{"compound": "ZnInGaO4", "space_group": "R3m, No. 160", "system": "silicon-on-gallium substitution (Si_{Ga}), ordered host, 1×10²⁰ defects per cm³ in charge state +1, at 300 K, within the RTA, excluding free-carrier scattering", "method": "PBEsol (partly with r²SCAN force constants) + T-matrix and Boltzmann transport", "remark": "the same calculation in r2SCAN missed its lab check on dopants that give free carriers; the defect's scattering is probably a little low; the real, disordered material conducts heat much less well", "cutoff phonon mean free path for 50% accumulation of κ_lat [nm]": 180}